CuSi [#71] by DFT (r2SCAN) → bulk modulus 125 GPa
Mg5Pd [P-62m] by DFT (r2SCAN) → states at the Fermi level 0.36 per eV per atom
Ca2AuIn8 [#123] by DFT (r2SCAN) → interband ε2 (0.5 eV) 103, interband ε2 (0.75 eV) 90, interband ε2 (1 eV) 53, interband ε2 (1.25 eV) 45, interband ε2 (1.5 eV) 39, interband ε2 (2 eV) 18
Hf3Pd3Sb4 [I-43d] by DFT (r2SCAN) → mean Bader basin volume (Hf) 15.3 Å³, mean Bader basin volume (Pd) 20.2 Å³, mean Bader basin volume (Sb) 24.9 Å³
La7Ge3 [#186] by DFT (r2SCAN) (remark: metallic, and in good metals electrons carry most of the heat) → bulk over shear modulus 1.84, longitudinal sound speed 3.46 km/s, transverse sound speed 1.94 km/s, mean sound speed 2.16 km/s, Debye temperature 202 K, minimum lattice thermal conductivity 0.40 W/(m K)
TaRuRhPd [#47] by DFT (r2SCAN) → quadrupole coupling size (Ru) 44.3 MHz, highest NQR line (Ru) 12.7 MHz, field gradient Vzz (Rh) 3.22 ×10²¹ V/m², field gradient's asymmetry (Rh) 0.60, field gradient Vzz (Pd) -2.17 ×10²¹ V/m², field gradient's asymmetry (Pd) 0.83
Sc3NiPt2Sn3 [#189] by DFT (r2SCAN) → bulk modulus 127 GPa
zirconium monochloride (ZrCl) [#166] by r²SCAN+rVV10 → quadrupole coupling size (Cl) 1.27 MHz, highest NQR line (Cl) 0.637 MHz
Sm2AlGe6 [#12] by DFT (r2SCAN) → volume 20.7 Å³ per atom
Sr2PdUO6 [C2/m] by DFT (r2SCAN) → formation energy -2.79 eV per atom
Zr2PdPtSn2 [#6] by r²SCAN shifted to the HSE06 gap → calculated onset above band gap 0.76 eV, onset of direct absorption at 10 per μm 1.88 eV, direct absorption at 589 nm 29 per μm, efficiency of an ideal solar cell 0.5 μm thick by direct absorption 13.8 %
CrNi2Ir [P4/mmm] by DFT (r2SCAN) → states at the Fermi level per eV per atom of its element (Cr 3d) 0.95, states at the Fermi level per eV per atom of its element (Ni 3d) 0.98, states at the Fermi level per eV per atom of its element (Ir 5d) 0.87
C12H14IN6O2S [P-1] by r²SCAN+rVV10 → electrons per atom (filled shells, C 2p) 2.5, band centre from the valence band top (filled shells, C 2p) -5.88 eV, electrons per atom (filled shells, H 1s) 0.5, band centre from the valence band top (filled shells, H 1s) -7.82 eV, electrons per atom (filled shells, O 2p) 4.8, band centre from the valence band top (filled shells, O 2p) -4.83 eV
CuNbSe2 [#186] by DFT (r2SCAN) → interband ε2 (0.5 eV) 0.00, interband ε2 (0.75 eV) 0.00, interband ε2 (1 eV) 0.07, interband ε2 (1.25 eV) 5.1, interband ε2 (1.5 eV) 20, interband ε2 (2 eV) 14
La2Pd3Ge3 [#59] by DFT (r2SCAN) → mean interband ε2 from 800 to 2500 nm 27
Ba(H2Se)(SeH)2 [#26] by r²SCAN+rVV10 → electron mass (along b) 0.56 m_e, electron mass (along a) 0.69 m_e, electron mass (along c) 1.2 m_e